Simulation summary

We ran PBEsol on tetragonal InAlAsBi [P-4m2, tetragonal] (remark: without LO-TO splitting) and found that its ω_max(Γ) is 320 cm⁻¹. We ran PBEsol on rhombohedral Ti2NP [R3m, rhombohedral] (on the lattice of Ti2NAs) and found that its resistivity–mean free path product in the basal plane is 49.14 10⁻¹⁶ Ω m² and its ρλ along the c-axis is 47.61 10⁻¹⁶ Ω m².